Relaxed structures from a DFT study of a neutral Ga atom on Ge's site in Cl-covered Ge(110)

They can include metastable forms and reference structures, such as a clean host or a free molecule. Learned potentials proposed many of the starting structures, and made any amorphous part.

A slab (Cl12GaGe107H12, net moment 0.9 μB), relaxed in r2SCAN+rVV10 with the first 24 atoms held:
132
Lattice="12.0007 0 0 0 11.3144 0 0 0 32.5" pbc="T T F"
H 0 0.889 6
H 4 0.889 6
H 8.001 0.889 6
H 2 3.354 6
H 6 3.354 6
H 10.001 3.354 6
H 0 6.546 6
H 4 6.546 6
H 8.001 6.546 6
H 2 9.011 6
H 6 9.011 6
H 10.001 9.011 6
Ge 0 0 7.257
Ge 4 0 7.257
Ge 8.001 0 7.257
Ge 2 4.243 7.257
Ge 6 4.243 7.257
Ge 10.001 4.243 7.257
Ge 0 5.657 7.257
Ge 4 5.657 7.257
Ge 8.001 5.657 7.257
Ge 2 9.9 7.257
Ge 6 9.9 7.257
Ge 10.001 9.9 7.257
Ge 0 1.415 9.24
Ge 4 1.415 9.239
Ge 8 1.415 9.241
Ge 2 2.828 9.235
Ge 6.001 2.828 9.235
Ge 10.001 2.827 9.235
Ge 0 7.072 9.24
Ge 4 7.071 9.241
Ge 8.001 7.072 9.24
Ge 2 8.484 9.234
Ge 6 8.484 9.234
Ge 10.001 8.485 9.235
Ge 0 0.002 11.239
Ge 4 0.003 11.237
Ge 8 0.002 11.239
Ge 2 4.243 11.227
Ge 6 4.243 11.227
Ge 10.001 4.242 11.226
Ge 0 5.659 11.237
Ge 4 5.659 11.239
Ge 8.001 5.659 11.237
Ge 2 9.9 11.225
Ge 6 9.9 11.225
Ge 10.001 9.9 11.226
Ge 0 1.415 13.243
Ge 4 1.415 13.24
Ge 8 1.415 13.244
Ge 2 2.833 13.224
Ge 6 2.833 13.224
Ge 10.001 2.832 13.222
Ge 0 7.07 13.241
Ge 4 7.069 13.245
Ge 8.001 7.07 13.241
Ge 2 8.487 13.219
Ge 6 8.487 13.219
Ge 10.001 8.489 13.222
Ge 4 0.003 15.246
Ge 2.001 4.244 15.221
Ge 6 4.244 15.221
Ge 10.001 4.243 15.217
Ge 2 9.899 15.211
Ge 6 9.899 15.211
Ge 10.001 9.902 15.215
Ge 0.002 0.005 15.252
Ge 7.999 0.005 15.252
Ge 0 5.662 15.251
Ge 4 5.663 15.259
Ge 8.001 5.662 15.251
Ge 2.002 2.833 17.214
Ge 5.998 2.833 17.214
Ge 10 2.829 17.207
Ge 2.002 8.486 17.2
Ge 5.999 8.486 17.199
Ge 10.001 8.491 17.205
Ge 0.001 1.416 17.266
Ge 4 1.414 17.256
Ge 7.998 1.416 17.266
Ge -0.001 7.071 17.264
Ge 4 7.067 17.278
Ge 8.001 7.071 17.263
Ge 10 4.243 19.188
Ge 2.01 4.251 19.196
Ge 5.991 4.251 19.196
Ge 2 9.905 19.178
Ge 6 9.905 19.177
Ge 10.001 9.91 19.188
Ge 0.005 0.006 19.288
Ge 4 0.003 19.273
Ge 7.996 0.006 19.289
Ge 0.003 5.653 19.277
Ge 4 5.68 19.318
Ge 7.997 5.653 19.277
Ge 10 2.799 21.141
Ge 2.023 8.449 21.113
Ge 5.977 8.45 21.113
Ge 10.001 8.452 21.127
Ge 2.002 2.847 21.174
Ge 5.998 2.847 21.174
Ge 0.014 1.431 21.307
Ge 4 1.447 21.273
Ge 7.986 1.43 21.308
Ge 0.008 7.078 21.288
Ge 7.992 7.08 21.287
Ge 4 7.04 21.381
Ge 2.011 9.888 23.044
Ge 5.989 9.889 23.044
Ge 10.001 4.24 23.067
Ge 2.072 4.269 23.124
Ge 5.93 4.27 23.124
Ge 10.001 9.892 23.052
Ge 0.022 5.556 23.236
Ge 7.979 5.557 23.235
Ge 4 11.244 23.219
Ge 0.005 11.216 23.255
Ge 7.995 11.216 23.257
Ga 4.002 5.71 23.482
Cl 2.076 8.573 24.739
Cl 5.925 8.572 24.738
Cl 1.863 2.902 24.772
Cl 6.14 2.899 24.77
Cl 9.999 2.945 24.776
Cl 10.003 8.622 24.777
Cl 4 0.45 25.305
Cl 8.018 6.09 25.32
Cl 11.985 6.089 25.321
Cl 8.031 0.352 25.361
Cl 11.971 0.353 25.359
Cl 4 6.03 25.613

A slab (Cl12GaGe107H12), relaxed in r2SCAN+rVV10 with the first 24 atoms held:
132
Lattice="12.0007 0 0 0 11.3144 0 0 0 32.5" pbc="T T F"
H 0 0.889 6
H 4 0.889 6
H 8.001 0.889 6
H 2 3.354 6
H 6 3.354 6
H 10.001 3.354 6
H 0 6.546 6
H 4 6.546 6
H 8.001 6.546 6
H 2 9.011 6
H 6 9.011 6
H 10.001 9.011 6
Ge 0 0 7.257
Ge 4 0 7.257
Ge 8.001 0 7.257
Ge 2 4.243 7.257
Ge 6 4.243 7.257
Ge 10.001 4.243 7.257
Ge 0 5.657 7.257
Ge 4 5.657 7.257
Ge 8.001 5.657 7.257
Ge 2 9.9 7.257
Ge 6 9.9 7.257
Ge 10.001 9.9 7.257
Ge -0.001 1.414 9.24
Ge 3.999 1.414 9.24
Ge 8 1.414 9.24
Ge 2.001 2.827 9.235
Ge 6.001 2.827 9.235
Ge 10.001 2.827 9.235
Ge -0.001 7.071 9.241
Ge 4 7.071 9.24
Ge 8 7.072 9.24
Ge 2.001 8.485 9.236
Ge 6.001 8.485 9.235
Ge 10.001 8.485 9.235
Ge 0.001 0.002 11.238
Ge 4.001 0.003 11.238
Ge 8.001 0.002 11.238
Ge 1.999 4.241 11.226
Ge 5.999 4.241 11.227
Ge 9.999 4.241 11.227
Ge 0.002 5.658 11.238
Ge 4.001 5.659 11.237
Ge 8.001 5.659 11.238
Ge 1.999 9.899 11.228
Ge 5.999 9.9 11.226
Ge 9.999 9.899 11.227
Ge 3.997 1.412 13.244
Ge 7.998 1.412 13.243
Ge 11.999 1.412 13.244
Ge 2.002 2.831 13.223
Ge 6.002 2.831 13.224
Ge 10.002 2.831 13.223
Ge -0.001 7.069 13.243
Ge 3.998 7.068 13.243
Ge 7.996 7.07 13.242
Ge 2.003 8.488 13.224
Ge 6 8.488 13.222
Ge 10.003 8.485 13.222
Ge 1.998 4.242 15.219
Ge 5.994 4.242 15.219
Ge 9.996 4.247 15.214
Ge 1.998 9.894 15.224
Ge 5.996 9.895 15.221
Ge 9.998 9.894 15.218
Ge 0.003 0 15.252
Ge 4.003 0.002 15.251
Ge 8.004 -0.001 15.251
Ge 0.004 5.664 15.254
Ge 4.002 5.667 15.256
Ge 8 5.664 15.252
Ge 2 2.827 17.207
Ge 6.008 2.824 17.206
Ge 10.003 2.837 17.203
Ge 2.011 8.485 17.219
Ge 5.995 8.485 17.214
Ge 10.003 8.488 17.213
Ge 3.995 1.41 17.264
Ge 8 1.412 17.26
Ge 11.99 1.415 17.261
Ge 3.995 7.047 17.288
Ge 7.993 7.07 17.268
Ge 11.999 7.071 17.269
Ge 2.011 4.249 19.182
Ge 5.979 4.245 19.18
Ge 9.996 4.249 19.188
Ge 1.982 9.903 19.203
Ge 6.001 9.9 19.2
Ge 9.994 9.909 19.196
Ge 0.003 0.013 19.281
Ge 8.002 0.01 19.284
Ge 0.012 5.657 19.286
Ge 4.008 5.676 19.333
Ge 7.996 5.654 19.284
Ge 4.002 11.309 19.277
Ge 2.009 2.827 21.148
Ge 10.003 2.81 21.142
Ge 2.021 8.458 21.139
Ge 5.988 8.45 21.134
Ge 10.005 8.457 21.14
Ge 5.997 2.829 21.152
Ge 0.001 1.433 21.304
Ge 3.997 1.43 21.284
Ge 7.987 1.433 21.304
Ge 0.005 7.1 21.29
Ga 3.989 7.091 21.343
Ge 7.989 7.097 21.288
Ge 2.044 4.25 23.101
Ge 5.955 4.248 23.108
Ge 9.999 4.26 23.065
Ge 1.987 9.901 23.062
Ge 5.997 9.894 23.057
Ge 9.997 9.903 23.068
Ge 0.025 5.57 23.234
Ge 7.982 5.57 23.234
Ge 3.998 11.233 23.238
Ge 4.007 5.655 23.325
Ge 0 11.242 23.275
Ge 7.998 11.235 23.269
Cl 1.939 2.938 24.795
Cl 6.081 2.941 24.803
Cl 10.003 2.978 24.785
Cl 2.042 8.619 24.783
Cl 5.963 8.617 24.782
Cl 10.008 8.634 24.795
Cl 3.996 0.44 25.325
Cl 7.994 6.094 25.323
Cl 11.989 6.09 25.324
Cl 8.025 0.403 25.365
Cl 11.945 0.413 25.371
Cl 3.983 6.006 25.455

A slab (Cl12GaGe107H12), relaxed in r2SCAN+rVV10 with the first 24 atoms held:
132
Lattice="12.0007 0 0 0 11.3144 0 0 0 32.5" pbc="T T F"
H 0 0.889 6
H 4 0.889 6
H 8.001 0.889 6
H 2 3.354 6
H 6 3.354 6
H 10.001 3.354 6
H 0 6.546 6
H 4 6.546 6
H 8.001 6.546 6
H 2 9.011 6
H 6 9.011 6
H 10.001 9.011 6
Ge 0 0 7.257
Ge 4 0 7.257
Ge 8.001 0 7.257
Ge 2 4.243 7.257
Ge 6 4.243 7.257
Ge 10.001 4.243 7.257
Ge 0 5.657 7.257
Ge 4 5.657 7.257
Ge 8.001 5.657 7.257
Ge 2 9.9 7.257
Ge 6 9.9 7.257
Ge 10.001 9.9 7.257
Ge -0.001 1.414 9.24
Ge 4 1.414 9.241
Ge 8 1.414 9.24
Ge 2.001 2.827 9.235
Ge 6.002 2.827 9.236
Ge 10.001 2.828 9.236
Ge -0.001 7.072 9.24
Ge 4 7.072 9.238
Ge 7.999 7.072 9.24
Ge 2.001 8.485 9.235
Ge 6.001 8.486 9.235
Ge 10.001 8.485 9.236
Ge 0.002 0.003 11.238
Ge 4.002 0.002 11.24
Ge 8.002 0.003 11.239
Ge 2 4.241 11.226
Ge 5.998 4.241 11.228
Ge 9.999 4.244 11.226
Ge 0.004 5.659 11.238
Ge 4.002 5.66 11.234
Ge 8.001 5.66 11.238
Ge 1.998 9.899 11.228
Ge 5.999 9.899 11.228
Ge 9.999 9.898 11.228
Ge 3.998 1.414 13.244
Ge 7.999 1.416 13.243
Ge 11.996 1.417 13.241
Ge 2.004 2.834 13.227
Ge 6.002 2.835 13.229
Ge 10.003 2.836 13.223
Ge 0.001 7.066 13.244
Ge 3.998 7.064 13.239
Ge 7.996 7.067 13.245
Ge 2.005 8.488 13.224
Ge 6.001 8.488 13.224
Ge 10.005 8.482 13.221
Ge 8.011 0 15.247
Ge 11.999 0.004 15.245
Ge 2.006 4.242 15.224
Ge 5.99 4.242 15.228
Ge 9.998 4.243 15.222
Ge 1.992 9.905 15.216
Ge 6.001 9.901 15.218
Ge 9.998 9.89 15.217
Ge 4.005 0.005 15.254
Ge 0.009 5.66 15.256
Ge 4.005 5.682 15.262
Ge 8.001 5.659 15.256
Ge 2 2.832 17.219
Ge 6.02 2.83 17.222
Ge 10.007 2.827 17.212
Ge 2.02 8.486 17.197
Ge 5.988 8.482 17.199
Ge 10.005 8.479 17.21
Ge 4 1.419 17.263
Ge 7.999 1.403 17.259
Ge 11.998 1.406 17.26
Ge 0.004 7.071 17.269
Ge 3.991 7.052 17.295
Ge 7.987 7.068 17.27
Ge 2.018 4.258 19.183
Ge 5.97 4.256 19.187
Ge 9.996 4.252 19.19
Ge 2.002 9.893 19.191
Ge 5.993 9.892 19.19
Ge 9.998 9.901 19.193
Ge 4.006 0.001 19.278
Ge 0.016 5.638 19.276
Ge 7.994 5.635 19.276
Ga 4.01 5.662 19.302
Ge 0.011 11.312 19.283
Ge 8.003 11.311 19.284
Ge 2.002 2.817 21.126
Ge 6.019 2.815 21.13
Ge 10.006 2.805 21.141
Ge 10.006 8.456 21.144
Ge 2.019 8.471 21.161
Ge 5.988 8.466 21.156
Ge 0.001 1.424 21.299
Ge 4.003 1.439 21.284
Ge 8 1.42 21.303
Ge 0.008 7.083 21.28
Ge 3.993 7.066 21.297
Ge 7.989 7.083 21.278
Ge 2.022 4.25 23.067
Ge 5.983 4.252 23.07
Ge 10.001 4.252 23.069
Ge 1.999 9.917 23.086
Ge 6.002 9.91 23.081
Ge 10.003 9.892 23.081
Ge 0.014 5.574 23.236
Ge 7.995 5.578 23.236
Ge 4.005 11.251 23.247
Ge 4.004 5.624 23.284
Ge 8.011 11.233 23.266
Ge 11.998 11.241 23.267
Cl 1.993 2.972 24.791
Cl 6.023 2.981 24.798
Cl 10.002 2.996 24.807
Cl 2.031 8.647 24.813
Cl 5.98 8.641 24.809
Cl 10.017 8.638 24.819
Cl 4.001 0.447 25.338
Cl 0.007 6.095 25.324
Cl 7.994 6.101 25.324
Cl 8.015 0.436 25.354
Cl 11.969 0.44 25.356
Cl 3.993 6.059 25.395

A slab (Cl12GaGe107H12), relaxed in r2SCAN+rVV10 with the first 24 atoms held:
132
Lattice="12.0007 0 0 0 11.3144 0 0 0 32.5" pbc="T T F"
H 0 0.889 6
H 4 0.889 6
H 8.001 0.889 6
H 2 3.354 6
H 6 3.354 6
H 10.001 3.354 6
H 0 6.546 6
H 4 6.546 6
H 8.001 6.546 6
H 2 9.011 6
H 6 9.011 6
H 10.001 9.011 6
Ge 0 0 7.257
Ge 4 0 7.257
Ge 8.001 0 7.257
Ge 2 4.243 7.257
Ge 6 4.243 7.257
Ge 10.001 4.243 7.257
Ge 0 5.657 7.257
Ge 4 5.657 7.257
Ge 8.001 5.657 7.257
Ge 2 9.9 7.257
Ge 6 9.9 7.257
Ge 10.001 9.9 7.257
Ge 3.999 1.414 9.241
Ge 8 1.414 9.241
Ge 11.999 1.414 9.241
Ge 2.001 2.828 9.236
Ge 6.002 2.828 9.236
Ge 10.002 2.828 9.236
Ge 0 7.071 9.241
Ge 3.999 7.071 9.236
Ge 7.998 7.072 9.24
Ge 2.002 8.486 9.236
Ge 6 8.486 9.236
Ge 10.002 8.482 9.234
Ge 4.002 0.001 11.239
Ge 2 4.241 11.228
Ge 5.996 4.241 11.228
Ge 9.997 4.248 11.225
Ge 0.004 5.662 11.241
Ge 4.002 5.664 11.233
Ge 8 5.662 11.24
Ge 1.999 9.895 11.232
Ge 5.998 9.896 11.231
Ge 9.999 9.893 11.227
Ge 0.001 11.313 11.237
Ge 8.005 11.312 11.236
Ge 3.997 1.411 13.245
Ge 8.003 1.412 13.236
Ge 11.991 1.416 13.236
Ge 1.999 2.828 13.222
Ge 6.009 2.824 13.221
Ge 10.003 2.84 13.221
Ge 3.996 7.049 13.248
Ge 0.001 7.071 13.247
Ge 7.993 7.071 13.248
Ge 2.011 8.488 13.232
Ge 5.995 8.487 13.229
Ge 10.003 8.487 13.226
Ge 0.003 0.013 15.244
Ge 8.005 0.009 15.247
Ge 2.013 4.246 15.207
Ge 5.981 4.242 15.205
Ge 9.997 4.251 15.218
Ge 1.982 9.899 15.231
Ge 6.003 9.896 15.23
Ge 9.996 9.902 15.221
Ge 0.014 5.662 15.258
Ge 4.01 5.678 15.275
Ge 7.996 5.66 15.257
Ge 4.002 11.311 15.25
Ge 2.009 2.841 17.207
Ge 6 2.841 17.208
Ge 10.005 2.833 17.206
Ge 2.032 8.476 17.205
Ge 5.983 8.473 17.204
Ge 10.006 8.48 17.206
Ge 3.996 1.412 17.259
Ge 7.991 1.418 17.262
Ge 11.999 1.418 17.262
Ge 0.007 7.093 17.26
Ga 3.991 7.065 17.272
Ge 7.986 7.09 17.26
Ge 2.014 4.249 19.2
Ge 5.981 4.245 19.204
Ge 9.997 4.253 19.187
Ge 1.983 9.903 19.172
Ge 6.002 9.9 19.172
Ge 9.995 9.906 19.185
Ge 0.002 0.009 19.286
Ge 8.003 0.006 19.283
Ge 0.014 5.658 19.266
Ge 4.009 5.677 19.273
Ge 7.996 5.657 19.267
Ge 4.001 11.308 19.273
Ge 1.999 2.808 21.148
Ge 10.003 2.817 21.146
Ge 2.01 8.467 21.133
Ge 5.996 8.467 21.134
Ge 10.004 8.464 21.139
Ge 6.01 2.805 21.151
Ge 3.998 1.427 21.282
Ge 8.004 1.424 21.299
Ge 11.992 1.429 21.299
Ge 0.002 7.084 21.281
Ge 3.997 7.067 21.299
Ge 7.994 7.084 21.28
Ge 2.005 4.249 23.081
Ge 5.993 4.249 23.083
Ge 9.998 4.256 23.077
Ge 2.001 9.902 23.068
Ge 5.998 9.901 23.069
Ge 10.001 9.895 23.077
Ge 0.005 5.584 23.245
Ge 7.996 5.586 23.247
Ge 4.002 11.24 23.241
Ge 4.001 5.596 23.28
Ge 0 11.233 23.254
Ge 8.005 11.23 23.255
Cl 1.987 2.986 24.815
Cl 6.02 2.99 24.819
Cl 10.002 2.988 24.807
Cl 2.019 8.637 24.8
Cl 5.985 8.637 24.802
Cl 10.008 8.637 24.813
Cl 3.996 0.444 25.33
Cl 8 0.431 25.344
Cl 11.992 0.432 25.343
Cl 0 6.097 25.336
Cl 7.991 6.101 25.337
Cl 3.995 6.073 25.379

A slab (Cl12GaGe107H12), relaxed in r2SCAN+rVV10 with the first 24 atoms held:
132
Lattice="12.0007 0 0 0 11.3144 0 0 0 32.5" pbc="T T F"
H 0 0.889 6
H 4 0.889 6
H 8.001 0.889 6
H 2 3.354 6
H 6 3.354 6
H 10.001 3.354 6
H 0 6.546 6
H 4 6.546 6
H 8.001 6.546 6
H 2 9.011 6
H 6 9.011 6
H 10.001 9.011 6
Ge 0 0 7.257
Ge 4 0 7.257
Ge 8.001 0 7.257
Ge 2 4.243 7.257
Ge 6 4.243 7.257
Ge 10.001 4.243 7.257
Ge 0 5.657 7.257
Ge 4 5.657 7.257
Ge 8.001 5.657 7.257
Ge 2 9.9 7.257
Ge 6 9.9 7.257
Ge 10.001 9.9 7.257
Ge 3.998 1.415 9.238
Ge 8.004 1.416 9.234
Ge 11.993 1.419 9.233
Ge 1.996 2.827 9.237
Ge 6.007 2.824 9.236
Ge 10.002 2.836 9.239
Ge 0.002 7.074 9.239
Ge 3.998 7.055 9.241
Ge 7.995 7.075 9.239
Ge 2.008 8.487 9.241
Ge 5.994 8.487 9.242
Ge 10.001 8.485 9.238
Ge 0.002 0.01 11.225
Ge 8.002 0.007 11.228
Ge 2.016 4.249 11.219
Ge 5.982 4.247 11.217
Ge 9.999 4.255 11.231
Ge 0.013 5.664 11.237
Ge 7.993 5.663 11.236
Ge 1.986 9.898 11.243
Ge 6.005 9.896 11.245
Ge 9.998 9.902 11.234
Ge 4 11.31 11.23
Ge 4.006 5.682 11.253
Ge 0.001 1.421 13.229
Ge 3.997 1.415 13.227
Ge 7.992 1.42 13.229
Ge 2.008 2.846 13.229
Ge 5.998 2.845 13.229
Ge 10.002 2.837 13.228
Ge 0.009 7.095 13.228
Ga 3.995 7.069 13.235
Ge 7.986 7.093 13.228
Ge 2.031 8.479 13.229
Ge 5.98 8.478 13.231
Ge 10.004 8.482 13.23
Ge 0.002 0.014 15.238
Ge 8.003 0.012 15.236
Ge 2.016 4.248 15.241
Ge 5.981 4.245 15.244
Ge 9.999 4.254 15.227
Ge 0.014 5.664 15.219
Ge 4.008 5.681 15.219
Ge 7.994 5.662 15.221
Ge 1.985 9.9 15.213
Ge 6.005 9.898 15.217
Ge 9.996 9.905 15.226
Ge 4.001 11.312 15.225
Ge 3.998 1.413 17.224
Ge 8.005 1.417 17.238
Ge 11.992 1.42 17.238
Ge 1.999 2.829 17.231
Ge 6.009 2.826 17.233
Ge 10.003 2.843 17.231
Ge 0.002 7.074 17.223
Ge 3.998 7.051 17.238
Ge 7.994 7.073 17.224
Ge 2.011 8.489 17.219
Ge 5.996 8.488 17.222
Ge 10.003 8.488 17.226
Ge 4.003 0 19.224
Ge 2 4.247 19.23
Ge 5.997 4.247 19.23
Ge 9.998 4.254 19.23
Ge 0.005 5.661 19.225
Ge 4.002 5.664 19.25
Ge 8 5.661 19.226
Ge 2 9.901 19.22
Ge 5.998 9.901 19.222
Ge 10 9.899 19.229
Ge 0.002 11.312 19.232
Ge 8.005 11.311 19.233
Ge 0 1.432 21.213
Ge 3.998 1.435 21.204
Ge 8 1.432 21.213
Ge 2.001 2.816 21.211
Ge 6.002 2.815 21.211
Ge 10.002 2.814 21.206
Ge 0.002 7.091 21.207
Ge 3.999 7.089 21.233
Ge 7.997 7.09 21.209
Ge 2.003 8.474 21.206
Ge 6 8.472 21.207
Ge 10.002 8.467 21.209
Ge 10 4.281 23.144
Ge 0.001 5.623 23.146
Ge 8 5.622 23.148
Ge 2 9.941 23.143
Ge 6 9.94 23.144
Ge 10 9.935 23.149
Ge 4.002 11.283 23.144
Ge 2 4.282 23.153
Ge 5.998 4.281 23.153
Ge 4.001 5.626 23.176
Ge -0.001 11.278 23.155
Ge 8.002 11.279 23.154
Cl 3.999 0.821 25.106
Cl 8 0.808 25.119
Cl 11.996 0.807 25.12
Cl 1.983 3.415 25.107
Cl 6.017 3.416 25.109
Cl 10.005 3.417 25.101
Cl 8.004 6.478 25.108
Cl 11.996 6.482 25.105
Cl 2.015 9.065 25.094
Cl 5.988 9.066 25.096
Cl 10 9.071 25.105
Cl 4 6.448 25.151

A slab (Cl11GaGe107H12), relaxed in r2SCAN+rVV10 with the first 24 atoms held:
131
Lattice="12.0007 0 0 0 11.3144 0 0 0 32.5" pbc="T T F"
H 0 0.889 6
H 4 0.889 6
H 8.001 0.889 6
H 2 3.354 6
H 6 3.354 6
H 10.001 3.354 6
H 0 6.546 6
H 4 6.546 6
H 8.001 6.546 6
H 2 9.011 6
H 6 9.011 6
H 10.001 9.011 6
Ge 0 0 7.257
Ge 4 0 7.257
Ge 8.001 0 7.257
Ge 2 4.243 7.257
Ge 6 4.243 7.257
Ge 10.001 4.243 7.257
Ge 0 5.657 7.257
Ge 4 5.657 7.257
Ge 8.001 5.657 7.257
Ge 2 9.9 7.257
Ge 6 9.9 7.257
Ge 10.001 9.9 7.257
Ge -0.001 1.415 9.239
Ge 4 1.417 9.239
Ge 8.002 1.415 9.239
Ge 1.999 2.827 9.238
Ge 6.002 2.827 9.238
Ge 10.001 2.827 9.235
Ge 0 7.072 9.241
Ge 4 7.073 9.234
Ge 8 7.072 9.241
Ge 2 8.484 9.233
Ge 6.001 8.484 9.233
Ge 10.001 8.484 9.238
Ge 4 0.004 11.237
Ge 8.002 0.001 11.235
Ge 11.999 0.001 11.235
Ge 1.999 4.24 11.233
Ge 6.002 4.24 11.233
Ge 10.001 4.243 11.225
Ge 0 5.657 11.237
Ge 4 5.652 11.221
Ge 8 5.657 11.237
Ge 2 9.904 11.219
Ge 6 9.904 11.219
Ge 10.001 9.899 11.232
Ge 4 1.415 13.243
Ge 8.003 1.413 13.239
Ge 11.998 1.413 13.239
Ge 1.997 2.828 13.234
Ge 6.003 2.828 13.234
Ge 10.001 2.831 13.221
Ge 0.002 7.072 13.238
Ge 4 7.07 13.211
Ge 7.999 7.072 13.239
Ge 2.001 8.486 13.207
Ge 6 8.486 13.207
Ge 10.001 8.484 13.23
Ge 1.997 4.244 15.233
Ge 6.004 4.244 15.233
Ge 10.001 4.253 15.21
Ge 0 5.664 15.248
Ge 4 5.653 15.204
Ge 8.001 5.664 15.248
Ge 1.998 9.899 15.198
Ge 6.002 9.899 15.199
Ge 10.001 9.893 15.232
Ge 4 11.313 15.246
Ge 8.003 11.31 15.242
Ge 11.999 11.31 15.242
Ge 8.008 1.418 17.244
Ge 11.993 1.418 17.244
Ge 1.995 2.825 17.232
Ge 6.006 2.825 17.233
Ge 10.001 2.831 17.191
Ge 4 7.068 17.19
Ge 1.999 8.482 17.182
Ge 6.002 8.482 17.182
Ge 10.001 8.491 17.24
Ge 4 1.419 17.253
Ge 8.004 7.065 17.268
Ge 11.997 7.065 17.268
Ge 1.988 9.936 19.136
Ge 6.012 9.936 19.137
Ge 1.999 4.229 19.236
Ge 6.001 4.229 19.236
Ge 10.001 4.205 19.201
Ge 4 5.632 19.166
Ge 10.001 9.919 19.233
Ge 0.002 0.024 19.266
Ge 4 0.019 19.271
Ge 7.999 0.024 19.266
Ge 8.01 5.63 19.276
Ge 11.991 5.63 19.275
Ge 1.985 8.452 21.035
Ge 6.016 8.452 21.035
Ge 4 7.12 21.086
Ge 10.001 2.746 21.161
Ge 10.001 8.464 21.195
Ge 0.046 1.411 21.314
Ge 4 1.443 21.303
Ge 7.955 1.411 21.313
Ge 2.016 2.868 21.277
Ge 5.985 2.868 21.278
Ge 8.007 7.062 21.281
Ge 11.994 7.062 21.28
Ga 4 5.675 22.969
Ge 2.038 9.798 23.02
Ge 5.963 9.798 23.02
Ge 10.001 4.208 23.068
Ge 10.001 9.912 23.145
Ge 2.034 4.356 23.247
Ge 5.966 4.356 23.248
Ge 4.001 11.185 23.201
Ge 8.031 5.57 23.26
Ge 11.97 5.57 23.26
Ge 0.053 11.174 23.252
Ge 7.947 11.175 23.251
Cl 2.21 8.347 24.63
Cl 5.793 8.348 24.63
Cl 10.002 2.921 24.791
Cl 9.999 8.824 24.989
Cl 2.074 3.197 25.053
Cl 5.925 3.199 25.055
Cl 0.179 0.474 25.308
Cl 4 0.456 25.269
Cl 7.821 0.477 25.306
Cl 8.147 6.166 25.33
Cl 11.855 6.167 25.329
